Calculations on the etch step (*O)2SiF2 + CF4(g) → (*O)SiF3 + *OCF3 (CF4 breaking the Si-O back bond; once the site has reacted with 1 HF) on a-SiO2 (4.1 OH/nm²) (at the Si that starts bonded to F at 1.57, F at 1.58, O at 1.60 and O at 1.61 Å, whose 1.61 Å bond breaks, 1.45 nm² cell) with transition-state theory on HSE06-D3(BJ)//r²SCAN+rVV10 (remark: r2SCAN+rVV10 missed its lab check on barriers; one patch of a glass that a learned potential made; one site of one small amorphous model; the surface is metastable, as it has a lower form) yield a base-10 logarithm of the reaction rate in s⁻¹ per unoccupied site, starting from the gaseous reactant at 1 Torr and 25 °C of -49.5, a base-10 logarithm of the reaction rate in s⁻¹ per unoccupied site, starting from the gaseous reactant at 1 Torr and 250 °C of -27.5, a base-10 logarithm of the reaction rate in s⁻¹ per unoccupied site, starting from the gaseous reactant at 1 Torr and 600 °C of -15.7, a log₁₀ of the surface reaction rate constant k (s⁻¹) from the adsorbed state at 25 °C of -41.8 and a log₁₀ of the surface reaction rate constant k (s⁻¹) from the adsorbed state at 250 °C of -18.8.

Calculations on the reaction SiH3CH3(g) → SiH2CH3* + H* (dissociative adsorption; SiH2CH3 goes to the Si atom and H to the Ge atom) at the two atoms of one dimer (bare Si and bare Ge) on clean 2×1 surface of pseudomorphic Si0.5Ge0.5(001) with the Si in-plane lattice parameter (in-plane strain −2.0%) (2.36 nm² cell) with transition-state theory on r²SCAN+rVV10 (remark: this method missed its lab check on barriers; one random arrangement of the alloy) yield a log₁₀ of the rate of crossing the barrier from the gas, per free site, in s⁻¹, at p = 1 Torr and T = 400 °C of 1.5, a log₁₀ of the rate of crossing the barrier from the gas, per free site, in s⁻¹, at p = 1 Torr and T = 600 °C of 1.6, a log₁₀ of the rate of crossing the barrier from the gas, per free site, in s⁻¹, at p = 1 Torr and T = 800 °C of 1.8, a log₁₀ of the rate of crossing the barrier from the gas, per free site, in s⁻¹, at p = 1 Torr and T = 1000 °C of 1.9, a log10 k (s⁻¹) for barrier crossing from the adsorbed state, 400 °C of 8.5 and a log10 k (s⁻¹) for barrier crossing from the adsorbed state, 600 °C of 9.3.

Calculations on the reaction SiH4(g) → SiH3* + H* (dissociative adsorption) at two bonded surface atoms (bare Si and bare Si) on otherwise H-passivated Si(110) surface (1.25 nm² cell) with transition-state theory on rev-vdW-DF2//r²SCAN+rVV10 (remark: r2SCAN+rVV10 missed its lab check on barriers) yield a log₁₀ of the rate of crossing the barrier from the gas, per free site, in s⁻¹, at p = 1 Torr and T = 400 °C of 1.3, a log₁₀ of the rate of crossing the barrier from the gas, per free site, in s⁻¹, at p = 1 Torr and T = 600 °C of 1.7, a log₁₀ of the rate of crossing the barrier from the gas, per free site, in s⁻¹, at p = 1 Torr and T = 800 °C of 1.9, a log₁₀ of the rate of crossing the barrier from the gas, per free site, in s⁻¹, at p = 1 Torr and T = 1000 °C of 2.1, a log10 k (s⁻¹) for barrier crossing from the adsorbed state, 400 °C of 8.9 and a log10 k (s⁻¹) for barrier crossing from the adsorbed state, 600 °C of 9.6.

Calculations on the etch step (*Ge)2(*GeH)GeH + HCl(g) → (*Ge)(*GeH)GeHCl + *GeH (HCl breaking the Ge-Ge back bond) on hydrogen-passivated Ge(100)-2×1 surface with one hydrogen atom on each dimer atom (1.28 nm² cell) with transition-state theory on rev-vdW-DF2//r²SCAN+rVV10 (remark: r2SCAN+rVV10 missed its lab check on barriers; a lower path may exist) yield a base-10 logarithm of the reaction rate in s⁻¹ per unoccupied site, starting from the gaseous reactant at 1 Torr and 25 °C of -14.6, a base-10 logarithm of the reaction rate in s⁻¹ per unoccupied site, starting from the gaseous reactant at 1 Torr and 250 °C of -7.0, a base-10 logarithm of the reaction rate in s⁻¹ per unoccupied site, starting from the gaseous reactant at 1 Torr and 600 °C of -2.8, a log₁₀ of the surface reaction rate constant k (s⁻¹) from the adsorbed state at 25 °C of -8.4 and a log₁₀ of the surface reaction rate constant k (s⁻¹) from the adsorbed state at 250 °C of 0.4.

Calculations on the reaction N-SiH2(NHtBu)* + NH3 → N-SiH2(NH2)* + tBuNH2 (co-reactant's ligand exchange; following N-H* + SiH2(NHtBu)2 → N-SiH2(NHtBu)* + tBuNH2; the grafted Si is bonded to one NH of the surface) on β-Si3N4(0001) substrate with reactive-site densities of 6.0 NH2/nm² and 6.0 NH/nm² (1.50 nm² cell) with transition-state theory on rev-vdW-DF2//r²SCAN+rVV10 (remark: r2SCAN+rVV10 missed its lab check on barriers) yield a log₁₀ of the rate of crossing the barrier from the gas, per free site, in s⁻¹, at p = 1 Torr and T = 100 °C of -11.9, a log₁₀ of the rate of crossing the barrier from the gas, per free site, in s⁻¹, at p = 1 Torr and T = 200 °C of -9.1, a log₁₀ of the rate of crossing the barrier from the gas, per free site, in s⁻¹, at p = 1 Torr and T = 300 °C of -7.2, a log₁₀ of the rate of crossing the barrier from the gas, per free site, in s⁻¹, at p = 1 Torr and T = 400 °C of -5.8, a log10 k (s⁻¹) for barrier crossing from the adsorbed state, 100 °C of -6.1 and a log10 k (s⁻¹) for barrier crossing from the adsorbed state, 200 °C of -2.4.

Calculations on the reaction O-Si(SiCl3)Cl2* + H2O → O-Si(SiCl3)Cl(OH)* + HCl (co-reactant's ligand exchange; following O-H* + Si2Cl6 → O-Si(SiCl3)Cl2* + HCl; the grafted Si is bonded to one O of the surface; SiCl3 = trichlorosilyl) on a-InGaZnO4 with 6.9 OH/nm² (1.16 nm² cell) with transition-state theory on rev-vdW-DF2//r²SCAN+rVV10 (remark: r2SCAN+rVV10 missed its lab check on barriers; one patch of a glass that a learned potential made) yield a log₁₀ of the rate of crossing the barrier from the gas, per free site, in s⁻¹, at p = 1 Torr and T = 100 °C of 0.8, a log₁₀ of the rate of crossing the barrier from the gas, per free site, in s⁻¹, at p = 1 Torr and T = 200 °C of 1.0, a log₁₀ of the rate of crossing the barrier from the gas, per free site, in s⁻¹, at p = 1 Torr and T = 300 °C of 1.2, a log₁₀ of the rate of crossing the barrier from the gas, per free site, in s⁻¹, at p = 1 Torr and T = 400 °C of 1.4, a base-10 logarithm of the rate constant (s⁻¹) at 100 °C, with an intermediate as the initial state of 1.7 and a base-10 logarithm of the rate constant (s⁻¹) at 200 °C, with an intermediate as the initial state of 4.1.

Calculations on the reaction H2O → OH* + H* (dissociative adsorption) on clean Ir(111) (1.02 nm² cell) with transition-state theory on r²SCAN+rVV10 (remark: this method missed its lab check on barriers) yield a log₁₀ of the rate of crossing the barrier from the gas, per free site, in s⁻¹, at p = 1 Torr and T = 100 °C of 0.2, a log₁₀ of the rate of crossing the barrier from the gas, per free site, in s⁻¹, at p = 1 Torr and T = 200 °C of 0.6, a log₁₀ of the rate of crossing the barrier from the gas, per free site, in s⁻¹, at p = 1 Torr and T = 300 °C of 0.9, a log₁₀ of the rate of crossing the barrier from the gas, per free site, in s⁻¹, at p = 1 Torr and T = 400 °C of 1.2, a log10 k (s⁻¹) for barrier crossing from the adsorbed state, 100 °C of 2.3 and a log10 k (s⁻¹) for barrier crossing from the adsorbed state, 200 °C of 4.3.

Calculations on the ligand transfer F* + SiCl4 → Cl* + SiFCl3, which hands Cl to a top Al atom (originally bonded to 6 F; already with 1 Cl in place of as many F) on α-AlF3(01-12), six-coordinated site (1.92 nm² cell) with transition-state theory on RPBE//r²SCAN+rVV10 (remark: r2SCAN+rVV10 missed its lab check on barriers; the products lie above the transition state) yield a log10 of the rate per vacant site in s⁻¹ for barrier crossing from the gas phase, 1 Torr and 150 °C of -29.4, a log10 of the rate per vacant site in s⁻¹ for barrier crossing from the gas phase, 1 Torr and 250 °C of -23.7 and a log10 of the rate per vacant site in s⁻¹ for barrier crossing from the gas phase, 1 Torr and 350 °C of -19.7.

With transition-state theory on r²SCAN+rVV10, we obtain for the ligand transfer F* + CCl4 → Cl* + CFCl3, which hands Cl to a top Zr atom (originally bonded to 6 F) on β-ZrF4(100) (1.54 nm² cell) (remark: this method missed its lab check on barriers) a log10 of the rate per vacant site in s⁻¹ for barrier crossing from the gas phase, 1 Torr and 150 °C of 1.3, a log10 of the rate per vacant site in s⁻¹ for barrier crossing from the gas phase, 1 Torr and 250 °C of 1.3, a log10 of the rate per vacant site in s⁻¹ for barrier crossing from the gas phase, 1 Torr and 350 °C of 1.4, a log10 k (k in s⁻¹) at 150 °C, starting from the adsorbed state of 6.4, a log10 k (k in s⁻¹) at 250 °C, starting from the adsorbed state of 7.6 and a log10 k (k in s⁻¹) at 350 °C, starting from the adsorbed state of 8.4.

Calculations on the reaction Si2H6(g) → SiH3* + SiH3* (dissociative adsorption; SiH3 goes to the Si atom and SiH3 to the Ge atom) at the two atoms of one dimer (bare Si and bare Ge) on otherwise H-terminated Si0.75Ge0.25(001)-(2×1), coherently strained to Si (−1.0% strain) (2.36 nm² cell) with transition-state theory on r²SCAN+rVV10 (remark: this method missed its lab check on barriers; one random arrangement of the alloy) yield a log₁₀ of the rate of crossing the barrier from the gas, per free site, in s⁻¹, at p = 1 Torr and T = 400 °C of 0.1, a log₁₀ of the rate of crossing the barrier from the gas, per free site, in s⁻¹, at p = 1 Torr and T = 600 °C of 0.6, a log₁₀ of the rate of crossing the barrier from the gas, per free site, in s⁻¹, at p = 1 Torr and T = 800 °C of 1.0, a log₁₀ of the rate of crossing the barrier from the gas, per free site, in s⁻¹, at p = 1 Torr and T = 1000 °C of 1.2, a log10 k (s⁻¹) for barrier crossing from the adsorbed state, 400 °C of 7.7 and a log10 k (s⁻¹) for barrier crossing from the adsorbed state, 600 °C of 8.8.

Calculations on the reaction H(g) + CH3* → CH2* + H2(g) (abstraction by a radical) at a surface C atom on otherwise H-passivated 4H-SiC(000-1) (a neighbouring C bears H, 0.98 nm² cell) with transition-state theory on ωB97M-V//r²SCAN+rVV10 with a CCSD(T) cluster correction (remark: r2SCAN+rVV10 missed its lab check on barriers) yield a log₁₀ of the rate of crossing the barrier from the gas, per free site, in s⁻¹, at p = 1 Torr and T = 1100 °C of 4.2, a log₁₀ of the rate of crossing the barrier from the gas, per free site, in s⁻¹, at p = 1 Torr and T = 1350 °C of 4.4 and a log₁₀ of the rate of crossing the barrier from the gas, per free site, in s⁻¹, at p = 1 Torr and T = 1600 °C of 4.5.

Calculations on the reaction SiH3CH3(g) → SiH2CH3* + H* (dissociative adsorption; SiH2CH3 goes to the Ga atom and H to the Ge atom) at the two atoms of one dimer (bare Ge and bare Ga) on clean Ge(001)-(2×1) (2.56 nm² cell) with transition-state theory on r²SCAN+rVV10 (remark: this method missed its lab check on barriers; one fragment hasn't reached its own site) yield a log₁₀ of the rate of crossing the barrier from the gas, per free site, in s⁻¹, at p = 1 Torr and T = 300 °C of -0.7, a log₁₀ of the rate of crossing the barrier from the gas, per free site, in s⁻¹, at p = 1 Torr and T = 400 °C of -0.3, a log₁₀ of the rate of crossing the barrier from the gas, per free site, in s⁻¹, at p = 1 Torr and T = 500 °C of 0.0, a log10 k (s⁻¹) for barrier crossing from the adsorbed state, 300 °C of 6.0, a log10 k (s⁻¹) for barrier crossing from the adsorbed state, 400 °C of 6.9 and a log10 k (s⁻¹) for barrier crossing from the adsorbed state, 500 °C of 7.6.